Calculated properties

- lutetium silver sulfide (LuAgS2) (I41md, #109): DFT (r2SCAN) density 6.85 g cm⁻³, decomposition energy (negative if stable) 22 meV per atom, crystal binding energy relative to isolated atoms 4.77 eV atom⁻¹
- potassium radium tin arsenide (K4Ra2SnAs4) (Cmc21, #36): r²SCAN+rVV10 density 4.32 g cm⁻³, crystal binding energy relative to isolated atoms 2.88 eV atom⁻¹
- potassium nickel oxide (KNiO2) (C2/c, #15): r²SCAN+U density 3.03 g cm⁻³
- strontium copper chloride (SrCu2Cl6) (P-1, #2): r²SCAN+rVV10 density 3.14 g cm⁻³, decomposition energy (negative if stable) 81 meV per atom, crystal binding energy relative to isolated atoms 3.44 eV atom⁻¹
- cesium thorate (P63/mcm, #193): r²SCAN+rVV10 density 6.92 g cm⁻³, decomposition energy (negative if stable) -21 meV per atom, crystal binding energy relative to isolated atoms 5.49 eV atom⁻¹ [measured: Cs2ThO3 (cubic): density = 6.349 g/cm³ (theoretical (X-ray) density)]
- lead bismuth uranium nitride (PbBiU4N4) (P4/mmm, #123): r²SCAN+rVV10 density 12.30 g cm⁻³, decomposition energy (negative if stable) -23 meV per atom, crystal binding energy relative to isolated atoms 6.24 eV atom⁻¹, electronic density of states at the Fermi level N(E_F) 0.66 per eV per atom
- trimanganese silicide (Pm-3n, #223): DFT-PBE density 7.21 g cm⁻³, decomposition energy (negative if stable) 70 meV per atom, crystal binding energy relative to isolated atoms 4.30 eV atom⁻¹, electronic density of states at the Fermi level N(E_F) 1.26 per eV per atom [measured: Mn3Si (β): density = 6.6 g/cm³ (phase stable above 600°, X-ray)]
- lanthanum magnesium hafnium oxide (La2MgHfO6) (Fm-3m, #225): DFT-PBE density 7.26 g cm⁻³, decomposition energy (negative if stable) 184 meV per atom, crystal binding energy relative to isolated atoms 6.66 eV atom⁻¹